crystal & symmetry & theory & result \\
\hline
BaNiPuO6 & C2/c & r²SCAN+U & Ba 5p electron count per atom (filled states) 5.9; occupied Ba 5p band center relative to the valence band maximum -10.43 eV; Ni 3d electron count per atom (filled states) 8.0; occupied Ni 3d band center relative to the valence band maximum -3.36 eV; Pu 6d electron count per atom (filled states) 1.6; occupied Pu 6d band center relative to the valence band maximum -3.75 eV \\
Ti3VO8 & C222 & HSE06 & computed energy band gap 2.6 eV \\
SnGe(PO$_4$)$_2$ & C2/m & r2SCAN & CBM effective mass 0.57 mₑ \\
LaNi$_2$Ga$_2$ & I4/mmm & r2SCAN & Ga 4s electron count per atom (filled states) 1.2; barycentre of the filled part of the Ga 4s band referenced to the Fermi energy -6.74 eV; Ga 4p electron count per atom (filled states) 2.3; barycentre of the filled part of the Ga 4p band referenced to the Fermi energy -2.64 eV \\